Computed values

| compound | symmetry | system | theory | remark | result |
|---|---|---|---|---|---|
| single Na atom adsorbed on Mo(110) | - | - | RPBE | the same calculation in r2SCAN+rVV10 missed its lab check on barriers | E$_d$ (hopping, easiest direction) 0.038 eV |
| ScAl | Pm$\bar{3}$m | vacancy-mediated migration of germanium, at an Al lattice site with a paired Al vacancy, rich limits bounded by the pure elements or by spontaneously forming vacancies, no competing compounds included | r2SCAN meta-GGA | this method missed its lab check; the whole cell distorts, so it may depend on the cell's size; an upper bound; diffusion in real samples may be far faster | diffusion activation energy at the equilibrium vacancy concentration under Sc-rich conditions 2.91 eV; diffusion activation energy at the equilibrium vacancy concentration under Al-rich conditions 3.89 eV |
| CH3 adsorbed on Al-terminated RuAl(100) precovered with 2.5 (EtCp) per nm² | - | 1.61 nm² cell | rev-vdW-DF2 | this method missed its lab check on clean surfaces; the layer rearranges into a higher form than its reference, and a lower one may exist; the search may have missed a lower arrangement of the layer | adsorption energy ΔE$_{ads}$ (exothermic negative) -2.03 eV |
| amorphous hydrogenated silicon with 10 at.% hydrogen content (simulated as H$_{12}$Si$_{108}$) | - | reaction Si-Si + CH3OH → Si-OCH3 + H-Si of one molecule with one Si-Si bond, at one 2.47 Å bond picked for a low transition state, with the attacked Si bonded to 4 Si, and the leaving Si to 4 Si at angles of 102°, 104° and 135° to the bond, with the molecule beside it, before it reacts | r²SCAN+rVV10 | a learned potential made the glass; other bonds change too | internuclear distance r(Si–Si), attacked atom to leaving atom 2.47 Å; Si(attacked)–O(molecule) distance 3.81 Å; separation of the migrating hydrogen from the molecule-derived oxygen 0.98 Å; internuclear distance r from the migrating H to the leaving-group Si 3.04 Å |
| HfZrO$_4$ (hafnium zirconate) | Pc | antimony atom occupying a hafnium lattice site, total spin moment of 0 μB in the +1 charge state and 1 μB in the 0 charge state | HSE06 hybrid DFT | one charge is never the lowest (negative U); such barriers missed their lab check, and real ones can be far lower | ΔE$_b$ for e⁻ capture (Marcus), initial charge state +1 0.05 eV |
| h-boron nitride | P6$_3$/mmc | beryllium atom occupying a boron lattice site adjacent to an interstitial hydrogen atom, at the measured lattice, charge 0, atom: N with 2 B at 1.40 to 1.41 Å and 1 Be at 1.54 Å, 1.5 Å from the defect | r²SCAN ΔSCF | such values missed their lab check | N 1s binding energy shift with respect to the pristine bulk -1.40 eV; initial-state contribution to the N 1s core-level shift relative to the perfect crystal -1.41 eV; final-state contribution to the N 1s core-level shift relative to the perfect crystal 0.01 eV |
| amorphous oxide of In and Zn in the atomic ratio 1:3 | - | O atom (of a hydroxyl; neighbours In at 2.10 Å (which has 6 O), In at 2.20 Å (5 O), In at 2.32 Å (6 O); H at 0.973 Å; 0.97 Å from the defect) at interstitial H (charge +1; as a hydroxyl; nearest metals Zn at 2.3 Å, In at 2.5 Å, In at 2.5 Å, In at 2.7 Å and In at 2.8 Å) | LAK with a full core hole on r²SCAN geometries | such values missed their lab check; a learned potential made the glass | oxygen K-edge absorption threshold shift ΔE relative to the same atom in the absence of the defect 2.26 eV; O K-edge XAS centroid shift vs. the same atom in the defect-free structure 0.95 eV |
| gaseous MoO(NH2)2Cl2 | - | - | ωB97X-D3(BJ) | - | magnitude of the dipole moment 3.71 D |